Compound & Space group & System & Method & Remark & Result \\
\hline
amorphous InGaZnO4 of low density (5.53 g/cm³) & - & In atom (bonded to 6 O; 3.80 Å from the defect) at an O vacancy holding one H (charge -1; as H on metal; the missing O was bonded to 3 In and 1 Ga; nearest metals Ga at 1.9 Å, In at 2.6 Å, In at 2.7 Å, In at 3.1 Å and Ga at 3.2 Å) & r2SCAN & not checked against measurements; a learned potential made the glass; metals trap two of the electrons, and in HSE06 such forms are almost never as stable as charge +1; includes a lasting rearrangement of the glass; without the cell's charged background, about 0.2 eV higher per unit of positive charge; with the core hole its sign may differ & ΔE$_{B}$(In 1s, initial state) with respect to the pristine-film In average -0.13 eV; initial-state ΔBE(In 1s) vs. the same atom without the defect -0.05 eV \\
elementary step COH* → CO* + H* on Si-terminated MoSi$_{2}$(10-11) (hexagonal phase) & - & - & harmonic transition-state theory on r²SCAN+rVV10//rev-vdW-DF2 & the same calculation in rev-vdW-DF2 missed its lab check on barriers & 200 °C forward rate constant, log10(k/s⁻¹) 5.2; 300 °C forward rate constant, log10(k/s⁻¹) 6.5; 400 °C forward rate constant, log10(k/s⁻¹) 7.5; log10 k$_{b}$ (s⁻¹ per site, unit coverages) at 300 °C -4.0 \\
Kr–Ir pair (neutral atoms, isolated) & - & ΔE = E$_{pair}$ − ΣE_atom, lowest electronic state identified & scalar-relativistic MP2 & not checked against measurements; lacks spin-orbit coupling, which matters here; less sure, as one determinant describes the pair poorly & interaction energy ΔE$_{int}$ at 2.8 Å 0.059 eV \\
one Mo atom on suspended single-layer 1H-WS$_{2}$ with a vacancy cluster of one W plus its six nearest-neighbour S atoms & - & - & r²SCAN+rVV10 & not checked against measurements; the empty opening is metastable; assumes that the spin changes freely; leaving the opening costs more & out-of-plane migration barrier through the layer from the landing site 0.34 eV \\
carbon-doped oxide (SiCOH) with two CH3 for every three Si (amorphous Si$_{27}$C$_{18}$O$_{45}$H$_{54}$ model) & - & one He atom, lowest-energy interstitial site of one cell, centre 2.35 Å from the nearest pristine host atom, shortest contact with the host He···H 2.47 Å & rev-vdW-DF2 on r²SCAN+rVV10 geometries & not checked against measurements; the glass is a bond-switching model & binding energy of the dissolved species in the host (free gas as zero, negative if bound) -0.04 eV \\
gas-phase metathesis of SiH$_{3}$N(CH$_{3}$)$_{2}$ with Zn(C$_{2}$H$_{5}$)$_{2}$ yielding SiH$_{2}$(CH$_{2}$CH$_{3}$)(N(CH$_{3}$)$_{2}$) and ZnH(C$_{2}$H$_{5}$) & - & - & PBE0-D3(BJ)//ωB97X-D3(BJ) & not checked against measurements & enthalpy barrier at 298 K with respect to the free reactants on the singlet potential energy surface 74.4 kJ/mol \\
loss of one I atom from adsorbed CH$_{3}$I to the Ir(111) surface, leaving CH$_{3}$* and I* & - & - & harmonic transition-state theory on optB88-vdW//rev-vdW-DF2 & the same calculation in rev-vdW-DF2 missed its lab check on barriers & 200 °C forward rate constant, log10(k/s⁻¹) 7.1; 300 °C forward rate constant, log10(k/s⁻¹) 8.1; 400 °C forward rate constant, log10(k/s⁻¹) 8.8; log10 k$_{b}$ (s⁻¹ per site, unit coverages) at 300 °C -3.3; log10 of the reaction probability per gas-surface collision at 300 °C 0.0 \\
monoclinic hafnium oxide & - & $\mathrm{P_{i}}$, lowest-energy structure on the migration pathway & PBEsol & not checked against measurements & relaxation volume of the defect with charge -1, electron chemical potential at the VBM 9.3 Å3; V$_{rel}$ (q = -1, E$_{F}$ = CBM) 7.8 Å3 \\
D022 Al$_{3}$Hf & - & Strukturbericht D0_22 & PBEsol + Boltzmann transport & the same calculation in r2SCAN missed its lab check & phonon-limited electrical resistivity along a at 373 K 12.5 μΩ-cm; electrical resistivity due to phonon scattering at 373 K, current along c 13.4 μΩ-cm; average electrical resistivity over crystal directions at 373 K, phonon scattering only 12.8 μΩ-cm \\
polar orthorhombic (Pca21) HfO2 with Mg on 3.12% of the cation sites and compensating vacancies on 1.56% of the O sites & - & (001) film at +3% biaxial strain, one quasi-random Hf31MgO63 cell, uniform polarization reversal with oxygen crossing the cation planes, through Pbcm & r²SCAN+rVV10 & this method missed its lab check; real films switch at far lower fields & intrinsic coercive field from the maximum slope of the switching path, forward 16.5 MV/cm; E$_{c}$ (intrinsic, max. path slope, backward) 16.5 MV/cm \\
cobalt (Co) & P6$_{3}$/mmc & cleavage fracture on a (0001) plane decorated with Mg_Co substitutional defects, Mg coverage 4.78 atoms nm⁻² or 1 per 4 primitive 1×1 cells, no net cell charge, cleavage through a 1.98 Å interlayer gap & r²SCAN on rescaled PBEsol geometries & not checked against measurements & relaxed work of separation W$_{sep}$ (both surfaces combined) 3.19 J m-2 \\
gas-phase reaction [B(NHtBu)3]2 → 2 B(NHtBu)3 & - & - & r²SCAN-D4//PBE0-D3(BJ) & not checked against measurements; a species has a lower, rearranged form; the dimer is a loose pair & dissociation enthalpy at 298 K 29.2 kJ/mol \\
amorphous In-Ga oxide (In:Ga = 1:1) & - & In atom (bonded to 5 O; 3.50 Å from the defect) at an O vacancy holding two H (charge +2; as one H on metal and a hydroxyl; the missing O was bonded to 1 In and 2 Ga; nearest metals Ga at 1.8 Å, Ga at 1.9 Å, In at 2.4 Å, Ga at 3.4 Å and In at 3.8 Å) & r2SCAN & not checked against measurements; a learned potential made the glass; without the cell's charged background, about 0.2 eV higher per unit of positive charge; with the core hole its sign may differ & ΔE$_{B}$(In 1s, initial state) with respect to the pristine-film In average 0.54 eV; initial-state ΔBE(In 1s) vs. the same atom without the defect 0.29 eV \\
slab model of the orthorhombic Pca21 ZrO$_{2}$ (111) surface (free-standing, 5 cation layers) & - & polarization axis c, +3% applied biaxial strain, 1 OH⁻ bound to the positively poled surface and as many H⁺ to the negatively poled one per 49 Å² cell & r²SCAN+rVV10 & not checked against measurements & surface formation energy (mean of both faces, relative to the equally strained crystal and free H2O at 0 K) 1.29 J m-2; energy relative to the bulk monoclinic (P21/c) phase without strain and free H2O at 0 K 485.9 meV per cation; total energy of the uncleaved crystal at matching strain relative to that of undeformed monoclinic bulk (space group P21/c) 94.4 meV per cation; H$_{2}$O adsorption energy per pair of charges placed on the faces, relative to the clean slab (negative if exothermic) -1.808 eV \\
Ru(C2H5)Cp adsorbed on Ru(0001) & - & - & rev-vdW-DF2 & - & nearest-neighbor distance from adsorbate Ru to surface Ru 2.49 angstrom; minimum bond length from adsorbed-species carbon to surface ruthenium 2.27 angstrom; minimum bond length from adsorbed-species hydrogen to surface ruthenium 1.78 angstrom; longest Ru–C bond in the adsorbed species 2.32 angstrom; C–H bond distance in the adsorbate 1.25 angstrom; maximum C–C bond distance in the adsorbate 1.53 angstrom \\
clean Si(001)-2×1, with its top layer of As & - & reaction C (adatom) + As (top layer) → C (top layer) + As (adatom) (incorporation of an adatom), 2.36 nm² cell & HSE06-D3(BJ)//r²SCAN+rVV10 & not checked against measurements & incorporation energy ΔE (exothermic negative) -0.66 eV \\
oxygen-vacancy–hydrogen complex near the interface of an amorphous Al$_{2}$O$_{3}$ film on amorphous InGaZn$_{4}$O$_{7}$ & - & at a depth of 0.7 Å in amorphous Al$_{2}$O$_{3}$ from interface 1 & r2SCAN & one site in one model; includes a wider rearrangement of the stack; a lower structure may be missing; the passivant doesn't stay bonded at the defect; its depth differs with its charge; not checked against measurements & passivation reaction energy at the midgap Fermi level of amorphous InGaZn$_{4}$O$_{7}$, chemical potential set by H$_{2}$ molecules (negative if exothermic) -1.69 eV \\
LiRh$_{2}$Si$_{2}$ & P4/mbm & r²SCAN geometry & LAK & - & (ρ₀λ)_a, constant mean free path 19.9 ×10⁻¹⁶ Ω m²; (ρ₀λ)_c, constant mean free path 17.4 ×10⁻¹⁶ Ω m²; ρλ product (constant mean free path, from the direction-averaged conductivity) 19.0 ×10⁻¹⁶ Ω m² \\
shorted FeCAP made of (001)-oriented Pca21 HfO$_{2}$ and V(110) electrodes & - & single-domain ferroelectric 8 cation planes thick, misfit taken up by straining bcc V, abrupt interfaces, taking P = 0 for cubic fluorite & RPBE on r²SCAN+rVV10 geometries & the same calculation in HSE06 missed its lab check & Φ$_{n}$ (P pointing away from the interface) 1.24 eV; electron barrier Φ$_{e}$ at the interface with positive bound polarization charge 0.93 eV; p-type Schottky barrier with polarisation pointing away from the interface 3.30 eV; p-type SBH (polarization into the interface) 3.61 eV \\
aqueous cleavage of the Si-O bond of SiF3-OSO2OH (a cluster model of SiO2 in sulfuric acid) by HF & - & 3 additional explicit H₂O, etchant at 1 mol L⁻¹, associative reaction path & ωB97M-V/SMD//B3LYP-D4 & this method missed its lab check & free energy of the pre-reaction complex with respect to the isolated reactants at 25 °C -37.0 kJ/mol; first transition-state Gibbs energy referenced to infinitely separated reactants (silicon–fluorine bond formation and 2 hydrogen transfers, 25 °C) -17.7 kJ/mol; ΔG(separated reactants → intermediate adduct) at 25 °C -55.5 kJ/mol; relative free energy of the product complex (PC) at 25 °C, with the sum of the isolated reactants set to zero -54.2 kJ/mol \\
amorphous indium gallium zinc oxide with an atomic ratio of In:Ga:Zn = 4:1:1 & - & In atom (bonded to 5 O at 2.06 to 2.19 Å) (the lower in coupling of 2 such), defect-free, melt-quenched sample 1 & r²SCAN with semicore states & such values missed their lab check, which had only other elements; a learned potential made the glass & C_Q(¹¹⁵In) -149 MHz \\
C-type yttrium oxide & - & nearest-neighbor $\mathrm{Al_{Y}}$–$\mathrm{Si_{Y}}$ pair, charge -1, C1 symmetry, atom: the defect's Al, with 4 O as neighbours & r2SCAN & the structure may be metastable in r2SCAN & highest single-atom vibrational wavenumber with all other atoms frozen 487 cm-1; Einstein-oscillator wavenumber ν̃_E for one atom vibrating along its second-stiffest axis in an otherwise rigid lattice 445 cm-1; ν̃_E (softest axis, all other atoms fixed) 410 cm-1 \\
amorphous indium gallium zinc oxide with an atomic ratio of In:Ga:Zn = 1:3:2 & - & O atom (bonded to 2 Ga and 1 Zn; 2.87 Å from the defect) at an O vacancy (charge 0; the missing O was bonded to 1 Ga and 3 Zn; nearest metals Zn at 1.4 Å, Ga at 1.6 Å, Zn at 2.0 Å, Zn at 2.0 Å and Ga at 3.1 Å) & r2SCAN & such values missed their lab check; a learned potential made the glass & nuclear quadrupole coupling constant C_Q of ¹⁷O 3.47 MHz; quadrupolar asymmetry parameter η$_{Q}$ 0.45 \\
scandium trialuminide (Al$_{3}$Sc) & Pm-3m & Cr impurity, rich limits from the elemental reference phases or the onset of spontaneous vacancy formation, neglecting secondary compound phases & r2SCAN & this method missed its lab check & equilibrium activation energy for diffusion by the Al vacancy mechanism, relative to its most stable site (Al-rich limit) 3.41 eV; activation energy for Al-vacancy-mediated diffusion at equilibrium under Sc-rich conditions, referenced to the most stable site 2.09 eV \\